First-principles data

Task: estimate the r2SCAN result for Zr2NiSb (Amm2).
Answer: formation energy per atom -0.6 eV/atom

Task: estimate the PBEsol result for tetragonal Hg2GeTe4 (I-42m).
Answer: formation energy per atom -0.1 eV/atom

Q: What does PBEsol give for monoclinic ordered AlAs0.2Sb0.8 (Cm)?
A: The formation energy per atom is -0.2 eV/atom.

Q: What does LDA give for BaPb3Sb2O (I4mm)?
A: The formation energy per atom is -0.7 eV/atom.